Calculated properties

Q: What does transition-state theory on optB88-vdW//r2SCAN+rVV10 give for RuO4 adsorbed on a full inhibitor layer of trichloro(propyl)silane (bound by Si(nPr)Cl3 → SiC3H7Cl2* + Cl*; 1.7 per nm²) on bare TiN(100) surface (1.78 nm² cell, gas at 10 Pa) (remark: not checked against measurements; its electronic state is in doubt; with estimated vibrations)?
A: The log10 of the equilibrium fractional coverage by the intact molecule at 250 °C, ignoring reactions is 0.0.

Task: estimate the r2SCAN+rVV10 result for ZrO2:Mg (Pca2₁, 6.25% cation-site substitution, 3.12% of O sites vacant for charge balance) (stress-free, one quasi-random Zr30Mg2O62 cell).
Answer: mean Born dynamical charge of Mg 2.29 e, mean Born dynamical charge of Zr 5.30 e and mean Born dynamical charge of O -2.64 e